{"formula": "the reaction PtCl2(CO)2* → PtCl2(CO)* + CO* on Si-terminated PtSi(011) (axes b < a < c) precovered with 5.7 Cl per nm²", "case": "1.58 nm² cell", "xc": "RPBE//rev-vdW-DF2", "remark": "the saddle has no imaginary mode on a rigid slab; the surface itself rearranges; the layer rearranges into a higher form than its reference, and a lower one may exist; the reactant is unbound in this method, so this means little", "E_a from the adsorbed reactant [eV]": 3.11}
{"formula": "gas-phase dissociation Se(NH2)(OtBu) → Se(NH2) + OtBu", "xc": "PBE0-D3(BJ)//ωB97X-D3(BJ)", "remark": "not checked against measurements", "0 K bond dissociation energy [eV]": 2.16}
{"formula": "PtAl2", "sg": "Fm-3m", "case": "fluorite-type structure, under a constant hydrostatic tension of 2 GPa, in tension along [100], other stresses relaxed, stress and strain counted from the hydrostatic state", "xc": "RPBE", "remark": "past the first instability in r2SCAN", "true axial stress σ_t under 55% tensile strain [GPa]": 30.0, "true axial stress σ_t under 57.5% tensile strain [GPa]": 29.6, "true axial stress σ_t under 60% tensile strain [GPa]": 29.1}
{"formula": "β-Si3N4", "sg": "P63/m", "case": "C on N's site next to Mg on Si's site, charge 0, spin 1/2, on the N site with 3 Si at a mean 1.73 Å, about C1 symmetry, nucleus: C with 1 N at 1.53 Å, 2 Si at 1.91 Å and 1 Mg at 2.27 Å, part of the defect and with the most spin", "xc": "DD-PBE0 on HSE06 geometries", "isotropic HFCC for ¹³C [MHz]": 91.2, "axial component b of the carbon-13 hyperfine tensor (A∥ = a + 2b) [MHz]": 67.7, "integrated spin magnetization in the atom's Voronoi volume [electrons]": 0.679}
{"formula": "diamond cubic Si", "sg": "Fd-3m", "case": "As on Si's site next to Se on Si's site, charge 0, spin 1/2, about C3v symmetry, nucleus: As with 3 Si at 2.38 Å, part of the defect, 4.05 Å from the atom with the most spin", "xc": "PBEsol on HSE06 geometries", "remark": "probably depends on the cell's size; rough, as it's sensitive to the k-mesh; the isotropic part lacks core polarization; in a test radical the isotropic part was over 25% off the all-electron value", "Fermi contact hyperfine constant of ⁷⁵As [MHz]": 78.8, "b(⁷⁵As) (anisotropic hf term, A∥ = a + 2b) [MHz]": 0.35}
{"formula": "amorphous In₂O₃", "case": "O atom (bonded to 4 In at 2.12 to 2.28 Å) (the lower in coupling of 2 such), pristine structure from quench run 7", "xc": "LAK on r2SCAN geometries", "remark": "such values missed their lab check; a learned potential made the glass", "C_Q (e²qQ/h) of ¹⁷O [MHz]": 1.44}
{"formula": "intermediate complex in the ligand exchange In(CH₃)Cl₂ + Al(CH₃)₃ → In(CH₃)₂Cl + Al(CH₃)₂Cl in the gas phase", "case": "on the singlet surface, new bonds made with the old ones still present", "xc": "ωB97X-D3(BJ)", "In-Cl bond length (bond that breaks during the reaction) [Å]": 2.52, "Mayer bond order (MBO) of the In–Cl bond cleaved during the reaction": 0.43, "Al-C bond length (bond that breaks during the reaction) [Å]": 2.16, "Mayer bond order (MBO) of the Al–C bond cleaved during the reaction": 0.60, "separation of the indium and carbon atoms between which the reaction forms a bond [Å]": 2.30, "Mayer bond order of the In–C bond formed in the reaction": 0.55}
{"formula": "short-circuited Rh/o-Hf₀.₅Zr₀.₅O₂/Rh heterostructure (polar Pca2_1 phase, all layers (111)-oriented)", "case": "6 cation planes thick, ordered alloy, fcc Rh strained to fit the film, abrupt single-domain model, polarization counted from cubic fluorite, with 1/2 H added for each outermost cation at its top interface, polarized toward the top interface", "xc": "LDA on r2SCAN+rVV10 geometries", "remark": "not checked against measurements", "out-of-plane electric field E_film (negative if opposed to the polarization P) [MV/cm]": 0.5}
{"formula": "vacancy-trapped H atom on an O site in amorphous In–Ga–Sn–Zn–O, In:Ga:Sn:Zn = 2:1:1:2", "case": "site-averaged value", "xc": "DFT (r2SCAN)", "remark": "a learned potential made the glass; not checked against measurements", "lowest elementary-step migration energy of metal-bound H to another metal, charge +1 [eV]": 1.49}
{"formula": "AlN(10-10) with all Al on-top sites singly occupied by OH and all N on-top sites by H", "case": "band of the N-H stretch of weakly hydrogen-bonded NH bonded to three Al (one mode per cell) at the reacting site before the step O-H* + HfCl4 → O-HfCl3* + HCl, slab model with a cell area of 0.9 nm²", "xc": "HSE06-D3(BJ)", "mean length of the bonds involved in the stretch [Å]": 1.025}
{"formula": "m-zirconium oxide", "case": "pair made of a silicon atom occupying a zirconium lattice site and a lanthanum atom occupying a zirconium lattice site, charge state -1, C1 symmetry", "xc": "RPBE at r2SCAN's lattice", "average distance between the defect Si atom and 4 neighboring O atoms [Å]": 1.667}
{"formula": "aqueous-phase HF₂⁻ attack cleaving the B–O linkage of a B(OH)₂-OSi(OH)₃ cluster representing borosilicate glass", "case": "1 M etchant, 2 more waters treated explicitly, associative channel", "xc": "PBE0-D3(BJ)/SMD//B3LYP-D4", "remark": "this method missed its lab check", "activation free energy at 25 °C (largest rise from the reactants or any earlier minimum) [kJ/mol]": 46.5, "log10 of the per-bond transition state theory rate in s⁻¹ at 25 °C in 1 M etchant": 4.7}
{"formula": "tetragonal strontium titanium oxide", "case": "silver atom occupying a titanium lattice site, spin state with total moment 0 μB for defect charge +1 and 1 μB for defect charge 0", "xc": "DD-r2SCAN", "remark": "the same atoms are lower as another defect; one charge is never the lowest (negative U); depends on the cell's size; may include a distortion of the host itself; such values missed their lab check", "ΔE_rel at q = +1, initial geometry q = 0 [eV]": 0.99, "electron–phonon coupling strength (Huang–Rhys factor) in charge state +1, from the geometry of charge state 0": 20, "effective phonon frequency ħΩ for charge state +1 in the +1/0 configuration coordinate diagram [meV]": 41, "ΔE_rel at q = 0, initial geometry q = +1 [eV]": 1.13, "electron–phonon coupling strength (Huang–Rhys factor) in charge state 0, from the geometry of charge state +1": 22, "effective phonon frequency ħΩ for charge state 0 in the +1/0 configuration coordinate diagram [meV]": 44}
{"formula": "gaseous Si(GeH3)(OMe)3", "case": "name: (germyl)trimethoxysilane", "xc": "binary-encounter-Bethe (BEB) theory on G0W0 levels//ωB97X-D3(BJ)", "remark": "not checked against measurements", "energy of the electron-impact ionisation cross-section maximum [eV]": 76}
{"formula": "In-Ga-O in the amorphous phase (In:Ga at. ratio 1:1)", "case": "O atom (bonded to 1 In and 2 Ga at 1.86 to 2.17 Å), pristine structure from quench run 8", "xc": "r2SCAN with semicore states", "remark": "such values missed their lab check; a learned potential made the glass", "C_Q (e²qQ/h) of ¹⁷O [MHz]": 5.02}
{"formula": "amorphous Si₂N₂O (NH₂: 1.7 nm⁻², OH: 3.4 nm⁻², NH: 3.4 nm⁻²)", "case": "C atom (bonded to 3 H and In; one of 3 alike) of intact adsorbed InMe3, at a coverage of 0.85/nm²", "xc": "HSE06 ΔSCF on r2SCAN+rVV10 geometries", "remark": "not checked against measurements; one small patch, and a learned potential made the glass; the surface is metastable, as it has a lower form", "E_B(C 1s) − E_B(C 1s, C bonded to 3 H and In in gas-phase InMe3) [eV]": -1.20}
{"formula": "bare α-Al2O3(0001)", "case": "surface Al atom (bonded to 5 O; 1.7 Å below the adsorbate-free surface's top heavy atom) beside the adsorbed product of the step WF5* → WF4* + F* (earlier: WF6 dissociates at its bond to F), coverage 0.73 per nm²", "xc": "r2SCAN on r2SCAN+rVV10 geometries", "remark": "the product may have lower forms", "Q_Bader of Al (ground state) [e]": 2.49, "net Bader charge of the core-ionized aluminum atom, core-hole charge included [e]": 2.95}
{"formula": "tantalum diboride (TaB₂)", "sg": "P6/mmm, #191", "case": "hafnium diffusion via vacancies, Ta-site substitutional–vacancy pair, vacancy also on the Ta site", "xc": "DFT (r2SCAN)", "remark": "this method missed its lab check; the ideal crystal is unstable in this method", "activation energy of diffusion at a fixed vacancy concentration [eV]": 6.47}
{"formula": "In-Zn-O in the amorphous phase (In:Zn at. ratio 1:2)", "case": "O atom (bonded to 1 In and 3 Zn; 2.70 Å from the defect) at an O vacancy with one H 3.9 Å away (charge -1; as H on metal; the missing O was bonded to 1 In and 3 Zn; the metals nearest to the vacant site are In at 1.7 Å, Zn at 1.8 Å, In at 2.4 Å, In at 2.5 Å and Zn at 3.2 Å)", "xc": "DFT (r2SCAN)", "remark": "not checked against measurements; a learned potential made the glass; it may ionize in a larger cell; metals trap two of the electrons, and in HSE06 such forms are almost never as stable as charge +1; includes a lasting rearrangement of the glass; without the cell's charged background, about 0.2 eV higher per unit of positive charge; with the core hole its sign may differ", "ΔE_B(O 1s, initial state) with respect to the pristine-film O average [eV]": -0.03, "initial-state O 1s core-level binding energy shift relative to the same atom in the defect-free structure [eV]": -0.29}
{"formula": "GaAlSb₂", "sg": "P-4m2, #115", "case": "iodine atom occupying an antimony lattice site, ordered phase of the alloy", "xc": "DD-RSH-CAM", "remark": "spin-orbit coupling matters here, and is left out", "(2+/0) defect level above the top of the valence band [eV]": 0.89, "(2+/0) defect level below the bottom of the conduction band [eV]": 0.27}
{"formula": "(101)-oriented α-cristobalite SiO₂ with surface concentrations of 2.4 × 10¹⁴ OSi(CH3)3/cm² and 2.4 × 10¹⁴ OH/cm²", "case": "F atom (bonded to Ta) of intact adsorbed TaF5, at a coverage of 0.61/nm²", "xc": "r2SCAN+rVV10", "remark": "one of several forms of this termination", "d_F-Ta [Å]": 1.85, "vertical position with respect to the top non-H surface atom prior to adsorption [Å]": 0.3}
{"formula": "aqueous cleavage of the Si-O bond of Si(OH)3-OAs(OH)2 (a cluster model of arsenic-doped oxide) by two HF", "case": "associative mechanism, 3 additional explicit waters, preformed etchant complex at 1 mol/L", "xc": "PBE0-D3(BJ)/SMD//B3LYP-D4", "remark": "this method missed its lab check", "relative free energy of the product complex (PC) at 25 °C, with the sum of the isolated reactants set to zero [kJ/mol]": -4.8}
{"formula": "monoclinic hafnium dioxide", "case": "pair made of a tin atom occupying a hafnium lattice site and a lanthanum atom occupying a hafnium lattice site, charge -1, atom: O with 1 Sn at 1.97 Å, 1 Hf at 2.06 Å and 1 La at 2.26 Å, 2.0 Å from the defect", "xc": "r2SCAN ΔSCF", "remark": "such values missed their lab check", "O 1s core-level shift relative to the same site in the perfect crystal [eV]": -0.36, "O 1s core-level binding energy shift relative to the average over O sites in the perfect crystal [eV]": -0.60, "O 1s BE shift due to initial-state effects, relative to the same lattice site in the pristine bulk [eV]": -0.33, "final-state term of the O 1s CLS (referenced to the equivalent site in the defect-free bulk) [eV]": -0.03}
{"formula": "amorphous Ta2O5 with 4.7 OH per nm²", "case": "surface O atom (bonded to H and Ta, and to Ta of the adsorbate; level with the adsorbate-free surface's top heavy atom) beside the adsorbed product of the step O-H* + Ta(NMe2)5 → O-Ta(NMe2)4* + HNMe2, coverage 0.79 per nm²", "xc": "r2SCAN ΔSCF on r2SCAN+rVV10 geometries", "remark": "its lab check passed, but had no case like this; one small patch, and a learned potential made the glass; the surface is metastable, as it has a lower form; the product may have lower forms", "E_B(O 1s) (adsorbate-free surface E_vac = 0, calibrated to one experimental line) [eV]": 536.64, "O 1s BE shift from the substrate signal [eV]": 1.40, "ΔBE_initial(O 1s) vs. substrate peak [eV]": 0.37, "final-state contribution to the O 1s core-level shift relative to the substrate peak [eV]": 1.03}